DFT results

HfW2N2 in Immm
functional: GGA-PBEsol
average volume per atom: 11.8 Å³/atom

CaCd2Al2Se6 in P1
functional: DD-r2SCANH
calculated E_gap: 3.24 eV

YBaCuFeO5 in P4mm, [001] axis strained uniaxially by +2%
functional: DFT-LDA
remark: not the ground state
magnetic moment: 0.49 μB per atom

Mn2FeNi9 in P-3m1
functional: MACE-MPA-0 (machine-learned potential)
formation energy per atom: -0.12 eV atom⁻¹

Ru2Ir2Co in Immm
functional: GGA-PBEsol
electronic density of states near the Fermi level (within about 0.2 eV): 1.049 states/eV per atom
electron spin polarization in an energy window around E_F: 0.90 %
Voigt–Reuss–Hill shear modulus: 209.5 GPa
VRH-averaged elastic modulus E: 521.1 GPa
maximum local spin moment: 0.648 μB
Poisson's ratio (Hill): 0.244

NaLi2PBr6 in R-3
functional: GGA-PBEsol
C13: 6.66 GPa
C33: 17.29 GPa
C44: 5.98 GPa
Poisson's ratio (Hill): 0.247
aggregate compressional wave velocity V_P: 2.789 km s⁻¹
polycrystalline shear wave velocity: 1.617 km s⁻¹

ordered AlP0.6As0.4 in R3m
functional: BEEF-vdW
average volume per atom: 21.9 Å³/atom

Ti4NbCo3 in P4/mmm
functional: r2SCAN+rVV10
magnetic moment: 0.32 μB per atom

Zr2MoAu in Fm-3m, ε_biax = +3% in the (001) plane, all other strains zero
functional: PET-OMat-S (machine-learned potential)
lowest zone-centre optic mode frequency (negative when imaginary): 106.1 cm-1

RbCdIrI4Cl2 in C2
functional: PET-MAD-S 1.6 (machine-learned potential)
average volume per atom: 37.3 Å³/atom

TlInS in Cmcm, -2.4% (001) biaxial strain
functional: GGA-PBEsol
remark: without LO-TO splitting
highest optical phonon frequency at Γ: 213 cm-1

MgHf3N4 in Pm-3m
functional: vdW-DF3-opt1
remark: without LO-TO splitting
highest optical phonon frequency at Γ: 549 cm-1

RbBeP in P-6m2
functional: HSE
Debye temperature from elastic constants: 388.8 K

BaSrMg4Ag6 in P6/mmm, ε_biax = +4.5% in the (10-10) plane, all other strains zero
functional: r²SCAN
average nearest-neighbour interatomic distance: 3.002 Å
distance from magnesium to the closest atom in its first coordination shell: 2.871 Å
maximum distance from Mg to its first-shell neighbors: 2.966 Å

Cu3N in Pm-3m, ε_biax = +2.4% in the (110) plane, all other strains zero
functional: MACE-MPA-0 (machine-learned potential)
E(ε) − E(0): 10.86 meV atom⁻¹
mean in-plane stress (negative in compression): 5.039 GPa

tetragonal GeO2, ε_biax = +2% in the (110) plane, all other strains zero
functional: HSE
calculated E_gap: 3.07 eV
measured: unstrained GeO2 (rutile, P42/mnm): band gap = 4.68 eV

Ba3SrAu4Sn2 in C2
functional: SevenNet-l3i5 (machine-learned potential)
polycrystalline shear wave velocity: 1.161 km s⁻¹
Debye temperature from elastic constants: 123.5 K

BaPb2Te3 in P-3m1
functional: AM05
lowest zone-centre optic mode frequency (negative when imaginary): 43.10 cm-1

VSeCl in C2/m, in the unit cell of VSCl
functional: HSE06+D3(BJ)
remark: doubtful: the run may have ended in a false, metastable or unconverged electronic or spin state
magnetic moment: 0.15 μB per atom

TaWSe2Te2 in P3m1, ε_biax = +1% in the (0001) plane, all other strains zero
functional: HSE
calculated E_gap: 0.00 eV

ZnSiN2 in I-42d
functional: SevenNet-l3i5 (machine-learned potential)
lowest zone-centre optic mode frequency (negative when imaginary): 181.4 cm-1

HBr phase III
functional: HSE06+D3
maximum distance from H to its first-shell neighbors: 1.438 Å

Ga2SeS in P2/m
functional: GGA-PBEsol
remark: doubtful: it relaxed to a cell whose proportions differ from the given one's by over 8%
formation energy per atom: -0.52 eV atom⁻¹

BaAgZnIn in R3m
functional: r²SCAN
density: 6.221 g/cm^3
average nearest-neighbour interatomic distance: 2.947 Å
lattice constant a: 4.650 Å
c lattice constant: 18.19 Å
Ag-site bond length averaged over the 6 nearest neighbours: 2.795 Å